DFT results

Compound, Case, Theory, Remark, Electronic energy of the singlet relative to the triplet [eV]
gaseous TaI2⁺, "triplet, cation of: tantalum diiodide", B2GP-PLYP-D3(BJ)//ωB97X-D3(BJ), "the singlet is spin-contaminated, so the true gap is probably about twice this", 0.19
gaseous RhBr2⁻, "triplet, anion of: rhodium dibromide", PBE0-D3(BJ)//ωB97X-D3(BJ), "the singlet is spin-contaminated, so the true gap is probably about twice this", 0.40
gaseous TaCl2⁻, "triplet, anion of: tantalum dichloride", B2GP-PLYP-D3(BJ)//ωB97X-D3(BJ), "the singlet is spin-contaminated, so the true gap is probably about twice this; a ground state's spin is unsure", 0.21
gaseous Ir(EtCp), name: (ethylcyclopentadienyl)iridium, B2GP-PLYP-D3(BJ)//ωB97X-D3(BJ), -, 0.06
gaseous Os(OH)2, name: dihydroxoosmium, B2GP-PLYP-D3(BJ)//ωB97X-D3(BJ), "the singlet is spin-contaminated, so the true gap may differ much; a ground state's spin is unsure", 0.16
gaseous ZrI3⁻, "triplet, anion of: zirconium triiodide", PBE0-D3(BJ)//ωB97X-D3(BJ), "the singlet is spin-contaminated, so the true gap may differ much; a ground state's spin is unsure", 0.20
gaseous MoO2I⁻, "triplet, anion of: iododioxomolybdenum", r2SCAN-D4//ωB97X-D3(BJ), "the singlet is spin-contaminated, so the true gap may differ much", 0.10
gaseous RhO3⁺, "triplet, cation of: rhodium trioxide", ωB97M-V//ωB97X-D3(BJ), "the singlet is spin-contaminated, so the true gap may differ much; a ground state's spin is unsure; spin-contaminated", 0.13
gaseous IrMe, name: methyliridium, B2GP-PLYP-D3(BJ)//ωB97X-D3(BJ), "the singlet is spin-contaminated, so the true gap is probably about twice this", 0.42
gaseous Ge(dmamp)⁻, "triplet, rearranged, anion of: (1-dimethylamino-2-methyl-2-propoxo)germanium", r2SCAN-D4//ωB97X-D3(BJ), -, 0.62
gaseous B(CO)⁻, "triplet, anion of: carbonylboron", B2GP-PLYP-D3(BJ)//ωB97X-D3(BJ), "the singlet is spin-contaminated, so the true gap is probably about twice this", 0.22
gaseous NHBr⁺, "triplet, cation of: bromohydridonitrogen", B2GP-PLYP-D3(BJ)//ωB97X-D3(BJ), "the singlet is spin-contaminated, so the true gap may differ much; a ground state's spin is unsure", 0.07
gaseous WFCl2⁺, "triplet, cation of: dichlorofluorotungsten", ωB97M-V//ωB97X-D3(BJ), "the singlet is spin-contaminated, so the true gap may differ much; a ground state's spin is unsure", 0.02
gaseous TiCp2, name: bis(cyclopentadienyl)titanium, ωB97M-V//ωB97X-D3(BJ), "the singlet is spin-contaminated, so the true gap is probably about twice this", 0.27
gaseous RhCl(NH2)⁻, "triplet, anion of: amidochlororhodium", ωB97M-V//ωB97X-D3(BJ), "the singlet is spin-contaminated, so the true gap is probably about twice this", 0.25
gaseous OsF6, name: osmium hexafluoride, r2SCAN-D4//ωB97X-D3(BJ), "the singlet is spin-contaminated, so the true gap is probably about twice this", 0.30
gaseous SeOBr⁻, "triplet, anion of: bromooxoselenium", r2SCAN-D4//ωB97X-D3(BJ), a ground state's spin is unsure, 0.19
gaseous ZrBr⁺, "triplet, cation of: zirconium monobromide", B2GP-PLYP-D3(BJ)//ωB97X-D3(BJ), "the singlet is spin-contaminated, so the true gap is probably about twice this", 0.20
gaseous MoBr2(CO)4, name: dibromotetracarbonylmolybdenum, ωB97M-V//ωB97X-D3(BJ), "the singlet is spin-contaminated, so the true gap is probably about twice this", 0.24
gaseous IrF3(NH2)⁻, "triplet, anion of: amidotrifluoroiridium", r2SCAN-D4//ωB97X-D3(BJ), "the singlet is spin-contaminated, so the true gap may differ much", 0.23
gaseous SiMe⁻, "triplet, anion of: methylsilicon", PBE0-D3(BJ)//ωB97X-D3(BJ), "the singlet is spin-contaminated, so the true gap is probably about twice this", 0.21
gaseous NbOCl, name: chlorooxoniobium, B2GP-PLYP-D3(BJ)//ωB97X-D3(BJ), "the singlet is spin-contaminated, so the true gap is probably about twice this", 0.27
gaseous Zr(NEtMe)⁺, "triplet, rearranged, cation of: (ethylmethylamido)zirconium", ωB97M-V//ωB97X-D3(BJ), "the singlet is spin-contaminated, so the true gap is probably about twice this", 0.16
gaseous TiH2F⁻, "triplet, anion of: fluorodihydridotitanium", r2SCAN-D4//ωB97X-D3(BJ), "the singlet is spin-contaminated, so the true gap is probably about twice this", 0.16